Simulation summary

formula; symmetry; case; theory; remark; result
the gas-phase protolysis WCl5 + CH3C(O)OH → W(CH3C(O)O)Cl4 + HCl; -; -; r2SCAN-D4//ωB97X-D3(BJ); "the same calculation in ωB97M-V missed its lab check on activation energies; part of the path wasn't followed, so the barrier may be higher; strong spin-orbit coupling is left out"; activation enthalpy at 298 K (from separated reactants, doublet path) -7.8 kJ/mol
aqueous oxidation of the Si-Si bond of Si(OH)3-SiH2BH3⁻ (a cluster model of boron-doped silicon) by H2O2; -; extra explicit H2O: 3, etchant: 1 mol/L, mechanism: one-step oxidation; ωB97M-V/SMD//B3LYP-D4; this method missed its lab check; "Gibbs energy of the reactant complex relative to the separated reactants (25 °C) 21.7 kJ/mol; Gibbs energy of the transition state relative to the separated reactants (2 Si-O bonds form, Si-Si breaks, O-O breaks and 3 H transfers, 25 °C) 124.4 kJ/mol; Gibbs energy of the product complex relative to the separated reactants (25 °C) -533.8 kJ/mol"
Al3Ru2; I4/mmm; substitutional Zn impurity at the Al site (ZnAl), lowest-energy inequivalent site; RPBE on r2SCAN geometries; not checked against measurements; solution energy (against bulk Zn and bulk Al) 1.20 eV
O vacancy close to the interface between Al2O3 and the cation-terminated (001) surface of In0.5Ga0.5As; -; 2.0 Å into the amorphous Al2O3 from interface 1, the upper cation-terminated (001) face of In0.5Ga0.5As against Al2O3, total charge 0, reaction: the O vacancy + H2 → 2 H on its cations; HSE06; "one path at one site in one model; not checked against measurements"; "energy of the initial state relative to the neutral site alone and H2 in the gas 0.07 eV; energy of the transition state relative to the neutral site alone and H2 in the gas 0.76 eV; energy of the final state relative to the neutral site alone and H2 in the gas -1.04 eV"
In-Ga-Zn oxide (amorphous, 1:1:4 metal atomic ratio); -; "In atom (neighbours O at 2.06, 2.08 and 2.08 Å; nearest metal In at 3.27 Å; 2.82 Å from the defect) with the most spin in its sphere at an O vacancy holding one H (charge 0; as H on metal; the missing O was bonded to 1 Ga and 2 Zn; nearest metals Ga at 1.9 Å, Zn at 2.0 Å, Zn at 2.3 Å, In at 2.8 Å and Zn at 3.5 Å)"; LAK on r2SCAN geometries; "not checked against measurements; a learned potential made the glass; it may ionize in a larger cell; the isotropic part lacks core polarization; this form is never the stable one in HSE06"; "isotropic ¹¹⁵In hyperfine coupling 4998 MHz; principal ¹¹⁵In hyperfine value (smallest in size) 4898 MHz; principal ¹¹⁵In hyperfine value (middle in size) 4902 MHz; principal ¹¹⁵In hyperfine value (largest in size) 5193 MHz"
MgO; Fm-3m; Sc on Mg's site next to a vacancy of O, charge 0, spin 1/2, about C2v symmetry, nucleus: Sc with 5 O at 2.13 to 2.25 Å, part of the defect and with the most spin; PBEsol on HSE06 geometries; -; net spin on the atom (in its Voronoi cell) 0.602 electrons
the reaction Al(CH3)2Cl* → Al(CH3)2* + Cl* on Al-terminated γ-TiAl(110) precovered with 8.8 CH3 per nm²; -; 1.37 nm² cell; rev-vdW-DF2; "this method missed its lab check on clean surfaces' barriers; the layer has a lower arrangement that the search missed; the barrier may be too high, as the path starts above the reactants' lowest state; the saddle has no imaginary mode on a rigid slab; the surface itself rearranges; counts from the reactant's rearranged layer; the top may be too high, as its layer is in a higher form than the reactant's; the search may have missed a lower arrangement of the layer; may include a further rebuilding of the surface; the layer is metastable"; energy of the transition state relative to the gas-phase reactant 0.93 eV
one He atom on free-standing graphene with a divacancy rebuilt as three pentagons and three heptagons; -; -; HSE06-D3(BJ) on r2SCAN+rVV10 geometries; r2SCAN+rVV10 missed its lab check on the few such cases measured; adsorption energy (in its physisorption well, negative if bound) -0.020 eV
RuCp2 adsorbed on AlN(0001), with OH on three in four of the top Al atoms and H2O on the rest; -; molecular adsorption, coverage 1.00 nm⁻²; ωB97M-V//r2SCAN+rVV10; "not checked against measurements; the slab has an unscreened polarization field; the surface is metastable, as it has a lower form; a bond of the surface opens"; adsorption energy (negative if bound) -0.63 eV
bixbyite indium oxide; -; C-H pair (C_O–H_i), total magnetic moment 1 μB for q = 0 and 0 μB for q = -1; HISS; "one charge is never the lowest (negative U); the host also self-traps holes; such values missed their lab check"; vertical emission energy if radiative (hole capture at charge -1) 1.82 eV
Rh(100) slab, initially bare, with Cl surface coverage of 3.5 atoms per square nanometre; -; removal of one surface atom as Rh(g), A = 1.15 nm² per surface cell; rev-vdW-DF2//r2SCAN+rVV10; "not checked against measurements; an upper bound"; removal energy (at the easiest site found, with any ligands taken from the surface) 6.52 eV
Si-Ge bond-breaking step in wet etching of SiGe (modeled by the Si(GeH3)(OH)F-GeH3 cluster) by liquid water; -; +3 explicit H2O, pure H2O, associative; ωB97M-V/SMD//B3LYP-D4; "this method missed its lab check; ωB97M-V's barriers for Ge and SiGe are far above those from measured etch rates"; "gas-phase electronic part of the Gibbs energy barrier at 25 °C 46.1 kJ/mol; continuum solvation part of the Gibbs energy barrier at 25 °C -30.3 kJ/mol; zero-point part of the Gibbs energy barrier at 25 °C 5.6 kJ/mol; thermal enthalpy part of the Gibbs energy barrier at 25 °C -3.2 kJ/mol; entropic (-TΔS) part of the Gibbs energy barrier at 25 °C 51.4 kJ/mol"
ordered Hf0.5Zr0.5O2; Pc; C-Ga pair (CO–GaHf), polar orthorhombic phase, Hf and Zr in alternate (001) planes, charge 0, spin 1/2, on the O site with 2 Hf and 1 Zr at a mean 2.11 Å, about C1 symmetry, nucleus: Ga with 3 O at 1.83 to 1.97 Å and 1 C at 1.90 Å, part of the defect, 1.9 Å from the atom with the most spin; HSE06; this charge is never the stable one; "quadrupole coupling eQVzz/h of ⁶⁹Ga -75.2 MHz; field-gradient asymmetry η 0.42; net spin on the atom (in its Voronoi cell) 0.010 electrons; net s spin on the atom (in its PAW sphere) -0.011 electrons; net p spin on the atom (in its PAW sphere) 0.002 electrons; net d spin on the atom (in its PAW sphere) 0.011 electrons"
single Ti adatom on bare TiN(111), ending in Ti; -; -; rev-vdW-DF2; "the same calculation in r2SCAN+rVV10 missed its lab check on barriers; the search for paths was incomplete"; hopping diffusion barrier in the easiest direction 0.098 eV
amorphous In-Ga-Zn oxide (In:Ga:Zn = 1:4:1); -; O atom (bonded to 3 Ga at 1.86 to 1.88 Å), defect-free, quenched sample 5; r2SCAN; "such values missed their lab check; a learned potential made the glass"; "quadrupole coupling C_Q of ¹⁷O 5.76 MHz; field-gradient asymmetry η 0.17"
pristine tungsten (110) substrate; -; intact adsorbed Hf(NEtMe)4, surface coverage 0.67 nm⁻²; r2SCAN on r2SCAN+rVV10 geometries; -; work function with the adsorbate 3.23 eV